When CaRuO2S (P4/mmm) is calculated with MACE-MPA-0 (machine-learned potential), the V/N is 15.7 Å^3/atom.
When TaNbC (P3m1, #156) is calculated with MACE-MPA-0 (machine-learned potential), the bulk modulus B is 259 GPa.
We ran DFT-HSE06 on HfSn2GeO8 (Pm, #6) (lattice parameters set to HfTi2GeO8 values) and found that its calculated energy band gap is 3.79 eV.
When Zn2GeTe3 (P3m1) is calculated with GW (G0W0 from PBE), the calculated lowest direct band-gap energy E_dir is 1.640 eV.